Computed values

At the DFT-PBEsol level, VNb<sub>2</sub>TaO<sub>8</sub> in Imm2 (remark: not the ground state; doubtful) shows a bulk modulus B of 220 GPa.
At the MACE-MPA-0 (machine-learned potential) level, LaN<sub>2</sub> in C2/c shows a bulk modulus B of 63 GPa.
At the SevenNet-l3i5 (machine-learned potential) level, GaGeSb in R-3m shows a bulk modulus B of 43 GPa.
According to MACE-MPA-0+D3(BJ) (machine-learned potential), Y6S3Te2Se4 in P1 has a bulk modulus B of 28 GPa.